Calculated properties

Within r²SCAN+rVV10, free-standing monolayer h-BN with a Stone-Wales defect and one adsorbed Sc atom (remark: this method missed its lab check; the highest hop lies on one face, not in the crossing) is found to have an E_TS (through-sheet penetration, free atom = 0) of -1.14 eV, a formation energy of the pass-through transition state, referenced to bulk Sc of 3.06 eV and an E_TS for penetration vs. adatom on the pristine sheet of -0.49 eV.
Within G0W0@ωB97X-D3(BJ)//ωB97X-D3(BJ), gaseous HfF4(thf) (name: tetrafluoro(tetrahydrofuran)hafnium) (remark: not checked against measurements) is found to have an IE of occupied level 13, numbered from the top with degenerate levels merged of 16.4 eV, an IE of occupied level 14, numbered from the top with degenerate levels merged of 18.3 eV, an IE of occupied level 15, numbered from the top with degenerate levels merged of 18.3 eV, an IE of occupied level 16, numbered from the top with degenerate levels merged of 20.9 eV, an IE of occupied level 17, numbered from the top with degenerate levels merged of 20.9 eV and an IE of occupied level 18, numbered from the top with degenerate levels merged of 25.0 eV.
An O atom (bonded to 3 In and 1 Zn; 3.11 Å from the defect) at an O vacancy with one H 2.8 Å away (charge -1; as H on metal; the missing O was bonded to 3 In; the metals nearest to the vacant site are In at 1.5 Å, In at 1.9 Å, In at 2.3 Å, In at 2.8 Å and In at 3.4 Å) in amorphous indium zinc oxide with an atomic In:Zn ratio of 5:1 was studied in HSE06 on r²SCAN geometries (remark: such values missed their lab check; a learned potential made the glass; metals trap two of the electrons, and in HSE06 such forms are almost never as stable as charge +1), where its oxygen-17 quadrupolar coupling C_Q equals 5.33 MHz.
Within r²SCAN+rVV10, a gain peak (mostly the antisymmetric O-C stretch of CH bonded to two O) in the infrared difference spectrum (after less before, reacting groups only, field normal to the surface, 20 cm-1 line width) of the step O-Ru(C5H5)* + HCOOH → O-Ru(O2CH)* + CpH (earlier: RuCp2 binds at O-H and loses Cp as CpH) on α-cristobalite SiO2(101) with 4.9 single silanols per nm² (1.6 nm² cell) (remark: not checked against measurements; the product may have lower forms) is found to have a ΔI_IR gained per cell (equal-height single line) of 1.5 km/mol.
SiH2Cl2* on Si-terminated Mo3Si(110) precovered with 8.9 Si*/nm² (supercell area of 1.35 nm²) was studied in RPBE//rev-vdW-DF2 (remark: the same calculation in rev-vdW-DF2 missed its lab check on clean surfaces), where its E_ad (negative = bound) equals 0.22 eV.
the reaction MoO2(acac)2* → MoO(acac)2* + O* on Mo(110) precovered with 24.0 B per nm² (1.75 nm² cell, acac: acetylacetonate) was studied in harmonic transition-state theory on RPBE//rev-vdW-DF2 (remark: a ligand has nearly left the adsorbed molecule; the barrier may be too high, as the path starts above the reactants' lowest state; the search may have missed a lower arrangement of the layer; may be too fast, as any rise to the separated fragments isn't counted), where its base-10 logarithm of the forward reaction rate constant in s⁻¹ at 200 °C equals -3.7, its base-10 logarithm of the forward reaction rate constant in s⁻¹ at 300 °C equals -0.8 and its base-10 logarithm of the forward reaction rate constant in s⁻¹ at 400 °C equals 1.2.
Within HISS, a single Si vacancy in the near-interface region of SiO2 on (111)-oriented Si (3.8 Å on the Si side of interface 2, site bonded to 4 Si atoms) (remark: one site in one model; a nearby site is lower; a lower state of another sort isn't counted; includes a wider rearrangement of the stack; the defect moves or rebonds away from this site; the same calculation in HSE06 missed its lab check) is found to have an effective correlation energy U (negative for negative-U behavior), charge state 0 of 1.69 eV and an effective correlation energy U (negative for negative-U behavior), charge state -1 of 0.15 eV.
Within DFT-r2SCAN, an O atom (bonded to 2 In, 1 Ga and 1 Zn; 3.11 Å from the defect) at an O vacancy holding two H (charge 0; as two H on metals; the missing O was bonded to 3 In and 1 Ga; nearest metals Ga at 1.8 Å, In at 2.3 Å, In at 2.4 Å, In at 2.5 Å and In at 3.6 Å) in amorphous In-Ga-Zn-O (In:Ga:Zn = 10:1:1) (remark: such values missed their lab check; a learned potential made the glass; includes a lasting rearrangement of the glass) is found to have an oxygen-17 quadrupolar coupling C_Q of -2.89 MHz and an asymmetry parameter of the nuclear quadrupole interaction of 0.43.
An O atom (bonded to 2 Ga and 1 Zn; 3.97 Å from the defect) at interstitial H (charge +1; as a hydroxyl; nearest metals Zn at 2.3 Å, Zn at 2.4 Å, Ga at 2.8 Å, Zn at 3.1 Å and Ga at 3.2 Å) in amorphous In-Ga-Zn-O (In:Ga:Zn = 1:1:2) was studied in LAK on r²SCAN geometries (remark: such values missed their lab check; a learned potential made the glass), where its oxygen-17 quadrupolar coupling C_Q equals 4.92 MHz.
Zn replacing Al near the interface of an amorphous Al2O3 layer on amorphous InGaZn4O7 (within a-Al2O3, 1.9 Å beyond interface 2, first shell of 5 O) was studied in TASK (remark: one site in one model; involves a charge at which the stack's own anions bond to each other; not converged with the cell's size; the same calculation in HSE06 missed its lab check), where its effective correlation energy U (negative for negative-U behavior), charge state 0 equals 0.02 eV.
An N atom (in C2CoNO3; bonded to O and Co) of the adsorbed product of the step Co(CO)3(NO) → Co(CO)2(NO)* + CO on HfO2(-111) (monoclinic, hydroxylated, 2.3 terminal OH nm⁻² + 2.3 bridging OH nm⁻²) (adsorbed at a surface density of 0.76 × 10¹⁴ per cm²) was studied in r²SCAN ΔSCF on r²SCAN+rVV10 geometries (remark: not checked against measurements; the product may have lower forms), where its initial-state term of the N 1s core-level binding-energy shift relative to N with O and Co neighbours in gaseous Co(CO)3(NO) equals -0.55 eV.
Within RPBE//r²SCAN+rVV10, the reaction N-SiH2(NMe2)* + NH3 → N-SiH2(NH2)* + HNMe2 (co-reactant's ligand exchange; following N-H* + SiH2(NMe2)2 → N-SiH2(NMe2)* + HNMe2; the grafted Si is bonded to one NH of the surface) on (0001) face of β-Si3N4 bearing 6.0 NH2 and 6.0 NH per 100 Å² (cell area 1.50 nm²) (remark: not checked against measurements) is found to have a reactant adsorption energy (negative if bound) of -0.07 eV, an energy of the separated products relative to the separated reactants of -0.18 eV, a ΔE_rxn from separated reactants to products still adsorbed on the surface of 0.00 eV and a desorption energy E_des of the gaseous product of -0.18 eV.
W on Hf's site next to Y on Hf's site in HfZrO4 [Pc] (polar orthorhombic phase, Hf and Zr in alternate (001) planes, charge 0, spin 1/2, about C1 symmetry, nucleus: W with 7 O at 1.89 to 2.25 Å, part of the defect and with the most spin) was studied in DD-PBE0 on HSE06 geometries (remark: transition-metal guests' couplings missed their lab check; much of the isotropic part may be the PAW potential's error; the PAW potential made test molecules' isotropic parts too large; the orbital term is left out, and may be large; the isotropic part lacks core polarization), where its ¹⁸³W Fermi contact coupling a_iso equals -190 MHz.
Aluminum on the indium sublattice at the In-core 90° Shockley partial dislocation in indium monophosphide (InP) [F-43m, cubic] (Burgers vector 1/6⟨112⟩, line along ⟨110⟩, glide plane (111), core structure: glide set, with the double-period reconstruction, one defect per 16.7 Å of line) was studied in DFT-r2SCAN, where its distance between aluminum and its closest atom in the bulk, charge 0 equals 2.40 Å, its Lowdin charge of Al, bulk defect in charge state 0 equals 0.41 e and its relaxation volume Ω_rel in the bulk for charge state 0 equals -12.1 Å³.
Within PBEsol ΔSCF on r²SCAN geometries, B on C's site next to Cl on C's site in 4H-SiC [P63mc] (4H polytype, charge 0, on the C site with 4 Si at 1.88 to 1.90 Å and the C site with 4 Si at 1.89 Å, atom: B with 4 Si at 1.85 to 1.93 Å, part of the defect) (remark: such values missed their lab check, which had only other elements) is found to have a ΔE_B(B 1s) relative to B_Si (q = -1) of -2.88 eV.
As on the Ga site complexed with Ga on the As site (AsGa–GaAs) in cubic gallium monoarsenide (charge +1, spin 1/2, about Cs symmetry, nucleus: As with 4 Ga at 2.45 to 2.46 Å, 8.0 Å from the atom with the most spin, mean of 2 alike) was studied in PBEsol on HSE06 geometries (remark: probably depends on the cell's size; sensitive to the k-mesh; the isotropic part lacks core polarization; in a test radical the isotropic part was over 25% off the all-electron value), where its Fermi contact hyperfine constant of ⁷⁵As equals 6.67 MHz and its axial hyperfine interaction parameter b for ⁷⁵As (where A∥ = a + 2b) equals 9.75 MHz.
Within rev-vdW-DF2, an ordered monolayer of the thiol C6H5F9S (R-SH → RS* + ½ H2, R = 1H,1H,2H,2H-perfluorohexyl) on clean ruthenium (0001) surface (3.17 molecules/nm², 2 per cell) (remark: not checked against measurements) is found to have a monolayer formation energy per molecule from the uncoated substrate and the vapor (negative values favorable) of -2.61 eV, a reaction energy per unit area relative to the uncoated surface and gas-phase molecules (negative = favorable) of -8.3 eV/nm² and a surface work function prior to functionalisation of 5.33 eV.
Within DFT-r2SCAN, a P substitutional on N complexed with a Ga self-interstitial (P_N–Ga_i) in α-gallium mononitride (charge +3, Cs symmetry, local vibrational mode: the 2nd highest of 3, in a phonon gap) is found to have a tilt of the defect P atom's oscillation direction away from the c-axis of 24 °.
Within DFT-HSE06, an O vacancy with added H near the interface of SiO2 on Si0.75Ge0.25(110) strained to Si (0.3 Å into the amorphous SiO2 from interface 1) (remark: one site in one model; not checked against measurements) is found to have a passivation reaction energy E_r (products minus reactants) using H2 molecules as the reference, with the Fermi level halfway between the Si0.75Ge0.25 band edges of 0.81 eV.
Within r²SCAN+rVV10, wurtzite-type GaN substituted with calcium on 18.8% of the cation sites and compensating nitrogen vacancies on 6.25% of the nitrogen sites (fully relaxed, single Ga39Ca9N45 SQS) (remark: this method missed its lab check) is found to have an ε_∞ perpendicular to c of 6.11 and an ε_∞ parallel to c of 6.20.
Within DFT-r2SCAN, a Ga atom (bonded to 5 O; 3.23 Å from the defect) at an O vacancy with one H 4.0 Å away (charge -1; as H on metal; the missing O was bonded to 2 In and 2 Zn; the metals nearest to the vacant site are Ga at 1.6 Å, In at 1.6 Å, Zn at 2.1 Å, Ga at 3.2 Å and Zn at 3.4 Å) in amorphous In-Ga-Zn-O (In:Ga:Zn = 3:1:1) (remark: not checked against measurements; a learned potential made the glass; it may ionize in a larger cell; metals trap two of the electrons, and in HSE06 such forms are almost never as stable as charge +1; without the cell's charged background, about 0.2 eV higher per unit of positive charge; with the core hole its sign may differ) is found to have a Ga 1s binding energy shift without final-state effects, relative to the Ga average in the defect-free film of 0.26 eV and a change in the atom's initial-state Ga 1s binding energy on introducing the defect of 0.02 eV.
Within DFT-PBEsol, vacancy-compensated Y-doped Pca2₁ Hf0.25Zr0.75O2, Y on 12.5% of cation sites and vacancies on 3.12% of O sites (no applied stress, one quasirandom Zr21Hf7Y4O62 supercell, single-domain homogeneous reversal by way of the T phase (P4_2/nmc)) (remark: not checked against measurements; a more distorted form of the stress-free polar phase is lower) is found to have a polarisation switching barrier of 19.4 meV per formula unit, an energy of the switched state relative to the initial state, with the dopant sites unchanged of -6.3 meV per formula unit and a spontaneous polarisation along c, taken as half the switched charge of 39.6 μC cm⁻².
a bilayer of PtSSe (S-Pt-Se from the bottom) sliding from AbC AbC to AbC BcA stacking (atomic planes listed from the bottom, A/B/C for anions and a/b/c for cations) was studied in optB86b-vdW (remark: not checked against measurements; sensitive to the choice of valence shells), where its E_bind in the AbC AbC stacking equals 26.03 meV/Å^2, its sliding barrier relative to AbC AbC stacking equals 57.16 meV per unit cell, its sliding barrier per area out of AbC AbC stacking equals 5.023 meV/Å^2, its barrier for layer sliding away from the AbC BcA registry equals 8.01 meV per unit cell and its ideal interlayer shear strength for sliding from AbC AbC stacking equals 1155 MPa.
Within DFT-r2SCAN, an Au substitutional on Zn (AuZn) in zincite (zinc monoxide) (total spin moment of 1 μB in the +2 charge state and 0 μB in the +1 charge state) (remark: one charge would lose its carrier to a band; depends on the cell's size; such values missed their lab check) is found to have a ħω_eff, charge state q = +2, along the +2/+1 configuration coordinate of 14 meV, a relaxation energy in charge state +1, from the equilibrium geometry of charge state +2 of 0.31 eV, a Huang-Rhys parameter for charge state +1, from the relaxed geometry of charge state +2 of 7.6 and a ħω_eff, charge state q = +1, along the +2/+1 configuration coordinate of 21 meV.